Formula & Space group & Method & Result \\
\hline
I6Sr2Yb & P-31m, no. 162 & r2SCAN+rVV10 & energy above hull 52 meV/atom; cohesive energy 3.48 eV/atom; density 4.70 g/cm³; formation energy with spin-orbit coupling -1.793 eV/atom \\
CaF5W & C2/c, no. 15 & r2SCAN+U & mean spins with what they induce (W) 3 μB \\
Ca6Ga5Zn & Cmmm, no. 65 & r2SCAN & width of hyperbolic range 0.00 eV; mean interband ε2 from 800 to 2500 nm 14 \\
Bi2Ge3O9 & P6_3/m, no. 176 & r2SCAN & elastic constant (C11) 110 GPa; elastic constant (C12) 16.5 GPa; elastic constant (C13) 30.6 GPa; elastic constant (C33) 77.4 GPa; elastic constant (C44) 30.2 GPa \\
Tl2UO2F4 & C2/m & r2SCAN + SOC & valence spin splitting 0.00 meV; valence spin splitting coefficient α 0.00 eV Å; conduction spin splitting 0.00 meV; conduction spin splitting coefficient α 0.00 eV Å \\
F2IKPb & Cmcm, no. 63 & r2SCAN shifted to the HSE06 gap + SOC & refractive index at 589 nm (along a) 2.07; refractive index at 589 nm (along b) 1.97; refractive index at 589 nm (along c) 2.04 \\
Sc6AsP2Te3 & C2/m & r2SCAN & field gradient Vzz (As) -0.22 ×10²¹ V/m²; field gradient's asymmetry (As) 0.78; quadrupole coupling size (As) 1.65 MHz; highest NQR line (As) 0.905 MHz; field gradient Vzz (P) 0.08 ×10²¹ V/m²; field gradient's asymmetry (P) 0.03 \\
AlCuPt & Fdd2, no. 43 & r2SCAN & quadrupole coupling size (Al) 4.54 MHz; highest NQR line (Al) 1.22 MHz \\